Simulation summary

At the RPBE//rev-vdW-DF2 level, Zn(C2H5)2/Ir(111) with 3.1 acac nm⁻² preadsorbed (1.61 nm² cell, acac: acetylacetonate) (remark: the same calculation in rev-vdW-DF2 missed its lab check on clean surfaces; it may split as it lands; the layer has a lower arrangement that the search missed; the search may have missed a lower arrangement of the layer) shows an adsorption energy (negative if bound) of 0.23 eV. At the rev-vdW-DF2 level, NiCp2 adsorbed on Ru(0001), with a quarter layer of O in hcp hollows (2×2) (molecular adsorbate, areal density 0.99 nm⁻²) (remark: not checked against measurements; partly dissociated, with a bond stretched by over 18%) shows an adsorption energy (negative if bound) of -1.89 eV. According to RPBE//rev-vdW-DF2, MoO2Br2 on Si-terminated Mo3Si(110) with 7.4 Cl atoms per nm² preadsorbed (lateral cell area: 1.35 nm²) (remark: the same calculation in rev-vdW-DF2 missed its lab check on clean surfaces; the layer rearranges into a higher form than its reference, and a lower one may exist) has an adsorption energy (negative if bound) of 0.06 eV. At the rev-vdW-DF2 level, RhCl(CO)2 adsorbed on the Rh(211) surface precovered with 10.3 × 10^14 B atoms/cm² (lateral cell area: 1.07 nm²) (remark: this method missed its lab check on clean surfaces; it may split as it lands) shows an adsorption energy (negative if bound) of -4.04 eV. At the rev-vdW-DF2 level, Al(C2H5)3 adsorbed on Al/Sc-terminated Al3Sc(111) precovered with 5.2 C2H5 per nm² (1.16 nm² cell) (remark: this method missed its lab check on clean surfaces) shows an adsorption energy (negative if bound) of -0.67 eV. According to rev-vdW-DF2, chd adsorbed on Mo(110) precovered with 2.3 (Cp) per nm² (1.75 nm² cell, chd: 1,3-cyclohexadiene) (remark: this method missed its lab check on clean surfaces) has an adsorption energy (negative if bound) of -2.18 eV. At the HSE06-D3//r²SCAN+rVV10 level, NiCp2 adsorbed on bare monoclinic HfO2(-111) (molecular adsorbate, areal density 0.76 nm⁻²) (remark: not checked against measurements) shows an adsorption energy (negative if bound) of -1.12 eV. According to optB88-vdW//rev-vdW-DF2, NbBr5 on Si-terminated NbSi2(10-12) with 9.8 H atoms per nm² preadsorbed (lateral cell area: 1.53 nm²) (remark: the same calculation in rev-vdW-DF2 missed its lab check on clean surfaces; the surface itself rearranges; the layer rearranges into a higher form than its reference, and a lower one may exist; it may split as it lands) has an adsorption energy (negative if bound) of -1.38 eV.